Simulation summary

- aqueous reaction Si(CH3)2(OCH2CH3)(CH2OC(O)(C(CH3)(=CH2))) + H2O → Si(OH)(CH3)2(CH2OC(O)(C(CH3)(=CH2))) + CH3CH2OH, undissociated species, c = 1 mol/L, pure H2O as implicit solvent only: LC-ωPBE-D3(BJ)/SMD//B3LYP-D4 (remark: checked against only a few measurements) ΔrG(25 °C) -10.0 kJ mol⁻¹
- aqueous-phase reaction between HF and SiH2(OSiH3)2 forming SiH2F(OSiH3) and SiH3(OH), undissociated species, c = 1 mol/L, pure H2O as implicit solvent only: r2SCAN-D4/SMD//B3LYP-D4 (remark: checked against only a few measurements; the continuum hydrates HF too weakly) ΔrG(25 °C) -29.2 kJ mol⁻¹
- aqueous reaction H2O2 + [Si(OH)3(OIn(OH)3)]⁻ → [In(OH)3(OOH)]⁻ + Si(OH)4, undissociated species, c = 1 mol/L, pure H2O as implicit solvent only: r2SCAN-D4/SMD//B3LYP-D4 (remark: checked against only a few measurements) ΔrG(25 °C) 22.3 kJ mol⁻¹
- reaction H3PO4 + Zr(OH)3(NH2) → NH3 + Zr(OH)3(OP(O)(OH)2) in water, undissociated species, c = 1 mol/L, pure H2O as implicit solvent only: DLPNO-CCSD(T)/CBS//B3LYP-D4 plus ωB97M-V/SMD solvation (remark: checked against only a few measurements) ΔrG(25 °C) -71.5 kJ mol⁻¹
- the aqueous reaction H2SO4 + Ti(OH)3(NHTi(OH)3) → Ti(OH)3(OS(O)2(OH)) + Ti(OH)3(NH2), undissociated molecules at 1 mol/L in pure water, no explicit solvent: LC-ωPBE-D3(BJ)/SMD//B3LYP-D4 (remark: checked against only a few measurements) ΔrG(25 °C) -99.6 kJ mol⁻¹
- the aqueous reaction Si(OCH2CH3)4 + H2O → CH3CH2OH + Si(OH)(OCH2CH3)3, undissociated molecules at 1 mol/L in pure water, no explicit solvent: PBE0-D3(BJ)/SMD//B3LYP-D4 (remark: checked against only a few measurements) ΔrG(25 °C) -16.5 kJ mol⁻¹
- the aqueous reaction CH3C(O)OOH + H16OSi10 (SMILES O[SiH]1[SiH]2[SiH2][SiH]3[SiH2][SiH]([SiH2]2)[SiH2][SiH]1[SiH2]3) → CH3COOH + H16O2Si10 (SMILES O[SiH]1O[SiH]2[SiH2][SiH]3[SiH2][SiH]([SiH2]2)[SiH2][SiH]1[SiH2]3), undissociated molecules at 1 mol/L in pure water, no explicit solvent: r2SCAN-D4/SMD//B3LYP-D4 (remark: checked against only a few measurements) ΔrG(25 °C) -481.6 kJ mol⁻¹
- aqueous-phase reaction between NH3 and SiBr(SiH3)3 forming HBr and Si(NH2)(SiH3)3, undissociated species, c = 1 mol/L, pure H2O as implicit solvent only: PBE0-D3(BJ)/SMD//B3LYP-D4 (remark: checked against only a few measurements) ΔrG(25 °C) 65.3 kJ mol⁻¹
- the aqueous reaction Si(CH3)3(OSi(OH)3) + NH2OH → Si(CH3)3(ONH2) + Si(OH)4, undissociated molecules at 1 mol/L in pure water, no explicit solvent: ωB97M-V/C-PCM//B3LYP-D4 (remark: checked against only a few measurements) ΔrG(25 °C) 19.0 kJ mol⁻¹
- aq. reaction forming GaCl(OH)2(H2O) plus Sn(OH)4 from HCl plus Sn(OH)3(OGa(OH)2(H2O)), undissociated species, c = 1 mol/L, pure H2O as implicit solvent only: ωB97M-V/C-PCM//B3LYP-D4 (remark: checked against only a few measurements) ΔrG(25 °C) -58.8 kJ mol⁻¹
- aqueous-phase reaction between SiF2(SiH3)2 and H2O forming SiF2(OH)(SiH3) and SiH4, undissociated species, c = 1 mol/L, pure H2O as implicit solvent only: r2SCAN-D4/SMD//B3LYP-D4 (remark: checked against only a few measurements) ΔrG(25 °C) -127.5 kJ mol⁻¹
- aqueous reaction HOOCCOOH + Zn(OH)(OSn(OH)3)(H2O)2 → Zn(OH)(OC(O)(C(O)(OH)))(H2O)2 + Sn(OH)4, undissociated species, c = 1 mol/L, pure H2O as implicit solvent only: r2SCAN-D4/SMD//B3LYP-D4 (remark: checked against only a few measurements) ΔrG(25 °C) -68.8 kJ mol⁻¹
- aqueous-phase reaction between Si(OH)2(NH2)2 and H2O forming NH3 and Si(OH)3(NH2), undissociated species, c = 1 mol/L, pure H2O as implicit solvent only: LC-ωPBE-D3(BJ)/SMD//B3LYP-D4 (remark: checked against only a few measurements) ΔrG(25 °C) -44.7 kJ mol⁻¹
- aqueous-phase reaction between H2O2 and SiH(OH)3 forming H2O and Si(OH)4, undissociated species, c = 1 mol/L, pure H2O as implicit solvent only: PBE0-D3(BJ)/SMD//B3LYP-D4 (remark: checked against only a few measurements) ΔrG(25 °C) -440.1 kJ mol⁻¹
- aqueous-phase reaction between H2O2 and SiF(OH)2(OSiH3) forming SiF(OH)2(OOH) and SiH3(OH), undissociated species, c = 1 mol/L, pure H2O as implicit solvent only: PBE0-D3(BJ)/SMD//B3LYP-D4 (remark: checked against only a few measurements) ΔrG(25 °C) 35.3 kJ mol⁻¹
- aqueous reaction H2O + H14Si9 (SMILES [SiH2]1[SiH]2[SiH2][SiH]3[SiH2][SiH]1[SiH2][SiH]3[SiH2]2) → H16OSi9 (SMILES O[SiH]1[SiH2][SiH]2[SiH2][SiH2][SiH2][SiH]([SiH2]1)[SiH2]2), undissociated species, c = 1 mol/L, pure H2O as implicit solvent only: ωB97M-V/SMD//B3LYP-D4 (remark: checked against only a few measurements) ΔrG(25 °C) -41.3 kJ mol⁻¹, reaction energy (electronic, no ZPE or thermal corrections) -60.9 kJ mol⁻¹
- aq. reaction forming Ta(O)(OH)2(NH2) plus Ta(O)(OH)3 from NH3 plus Ta(O)(OH)2(OTa(O)(OH)2), undissociated species, c = 1 mol/L, pure H2O as implicit solvent only: r2SCAN-D4/SMD//B3LYP-D4 (remark: checked against only a few measurements) ΔrG(25 °C) 59.7 kJ mol⁻¹
- aqueous reaction H3PO4 + Si(OSiH3)3(OP(O)(OH)2) → Si(OSiH3)2(OP(O)(OH)2)2 + SiH3(OH), undissociated species, c = 1 mol/L, pure H2O as implicit solvent only: LC-ωPBE-D3(BJ)/SMD//B3LYP-D4 (remark: checked against only a few measurements) ΔrG(25 °C) -4.1 kJ mol⁻¹
- reaction SiF(NH2)2(NHSiH3) + H2SO4 → SiH3(NH2) + SiF(NH2)2(OS(O)2(OH)) in water, undissociated species, c = 1 mol/L, pure H2O as implicit solvent only: PBE0-D3(BJ)/SMD//B3LYP-D4 (remark: checked against only a few measurements) ΔrG(25 °C) -80.2 kJ mol⁻¹
- aqueous-phase reaction between Si(CH3)(OSiH3)3 and H2O2 forming Si(OCH3)(OSiH3)3 and H2O, undissociated species, c = 1 mol/L, pure H2O as implicit solvent only: PBE0-D3(BJ)/SMD//B3LYP-D4 (remark: checked against only a few measurements) ΔrG(25 °C) -315.7 kJ mol⁻¹
- conversion of [Si(O)(OH)2(OSiH3)]⁻ and H2O to [Si(O)(OH)3]⁻ and SiH3(OH) in water, undissociated species, c = 1 mol/L, pure H2O as implicit solvent only: DLPNO-CCSD(T)/CBS//B3LYP-D4 plus ωB97M-V/SMD solvation (remark: checked against only a few measurements) ΔrG(25 °C) 8.5 kJ mol⁻¹
- HF + In(OH)2(OInF2(H2O))(H2O) = InF3(H2O) + In(OH)3(H2O) (aqueous, left to right), undissociated species, c = 1 mol/L, pure H2O as implicit solvent only: LC-ωPBE-D3(BJ)/SMD//B3LYP-D4 (remark: checked against only a few measurements; the continuum hydrates HF too weakly) ΔrG(25 °C) 8.3 kJ mol⁻¹
- aqueous-phase reaction between NH2OH and Ge(OH)3(OSiH3) forming Ge(OH)3(ONH2) and SiH3(OH), undissociated species, c = 1 mol/L, pure H2O as implicit solvent only: LC-ωPBE-D3(BJ)/SMD//B3LYP-D4 (remark: checked against only a few measurements) ΔrG(25 °C) 17.5 kJ mol⁻¹
- the aqueous reaction H2O + Al(OH)2(SbH2)(H2O) → Al(OH)3(H2O) + SbH3, undissociated molecules at 1 mol/L in pure water, no explicit solvent: r2SCAN-D4/SMD//B3LYP-D4 (remark: checked against only a few measurements) ΔrG(25 °C) -87.2 kJ mol⁻¹
- reaction of Si(CH3)3(OSi(OH)3) with H2O2 in water to form Si(CH3)3(OOH) and Si(OH)4, undissociated species, c = 1 mol/L, pure H2O as implicit solvent only: LC-ωPBE-D3(BJ)/SMD//B3LYP-D4 (remark: checked against only a few measurements) ΔrG(25 °C) 22.9 kJ mol⁻¹
- aqueous reaction HF + H10N6Si4 (SMILES N1[SiH]2N[SiH]3N[SiH]1N[SiH](N2)N3) → H11FN6Si4 (SMILES N[SiH]1N[SiH]2N[SiH](F)N[SiH](N1)N2), undissociated species, c = 1 mol/L, pure H2O as implicit solvent only: r2SCAN-D4/SMD//B3LYP-D4 (remark: checked against only a few measurements; the continuum hydrates HF too weakly) ΔrG(25 °C) -146.1 kJ mol⁻¹
- aqueous-phase reaction between HF and Si(SiH3)2(OSiH3)2 forming SiF(SiH3)(OSiH3)2 and SiH4, undissociated species, c = 1 mol/L, pure H2O as implicit solvent only: r2SCAN-D4/SMD//B3LYP-D4 (remark: checked against only a few measurements; the continuum hydrates HF too weakly) ΔrG(25 °C) -159.4 kJ mol⁻¹
- the aqueous reaction Si(NH2)(OSiH3)2(NHSiH3) + H2O → SiH3(NH2) + Si(OH)(NH2)(OSiH3)2, undissociated molecules at 1 mol/L in pure water, no explicit solvent: DLPNO-CCSD(T)/CBS//B3LYP-D4 plus ωB97M-V/SMD solvation (remark: checked against only a few measurements) ΔrG(25 °C) -32.9 kJ mol⁻¹
- the aqueous reaction NH2OH + SiH2(SiH3)2 → SiH(ONH2)(SiH3)2 + H2, undissociated molecules at 1 mol/L in pure water, no explicit solvent: PBE0-D3(BJ)/SMD//B3LYP-D4 (remark: checked against only a few measurements) ΔrG(25 °C) -25.8 kJ mol⁻¹
- aqueous reaction H2O + H14OSi9 (SMILES O[Si]12[SiH2][SiH]3[SiH2][SiH]([SiH2][SiH]1[SiH2]3)[SiH2]2) → H16O2Si9 (SMILES O[Si]1(O)[SiH2][SiH]2[SiH2][SiH2][SiH2][SiH]([SiH2]2)[SiH2]1), undissociated species, c = 1 mol/L, pure H2O as implicit solvent only: LC-ωPBE-D3(BJ)/SMD//B3LYP-D4 (remark: checked against only a few measurements) ΔrG(25 °C) -63.1 kJ mol⁻¹
- the aqueous reaction CH3C(O)OOH + Si(GeH3)3(SiH2OH) → CH3COOH + Si(GeH3)3(OSiH2OH), undissociated molecules at 1 mol/L in pure water, no explicit solvent: PBE0-D3(BJ)/SMD//B3LYP-D4 (remark: checked against only a few measurements) ΔrG(25 °C) -477.1 kJ mol⁻¹
- aqueous-phase reaction between HF and SiCl(OH)(OSiH3)2 forming HCl and SiF(OH)(OSiH3)2, undissociated species, c = 1 mol/L, pure H2O as implicit solvent only: LC-ωPBE-D3(BJ)/SMD//B3LYP-D4 (remark: checked against only a few measurements; the continuum hydrates HF too weakly) ΔrG(25 °C) -40.5 kJ mol⁻¹